Computed values

- Y4Fe2CoIn16 (P4/mmm): PBE net moment 0.00 μB per atom
- Ta3NbCr2N6 (Pm), spins alternating (001) planes: r2SCAN net moment 0.00 μB per atom
- hcp Co, -1.5% (0001) biaxial strain: r2SCAN net moment 1.78 μB per atom [lab value: unstrained Co (hcp, P63/mmc): saturation moment per atom = 1.71 μB]
- Bi2FeAlO6 (R3), +3% uniaxial strain along [0001], other dimensions held: LDA+U net moment 0.50 μB per atom